DFT results

Within r2SCAN+U, Ba2Ta3WO12 in R-3m is found to have a magnetic moment of 0.00 μB per atom. Within r2SCAN meta-GGA, Sc2Fe3Si5 in Ibam is found to have a magnetic moment of 0.00 μB per atom.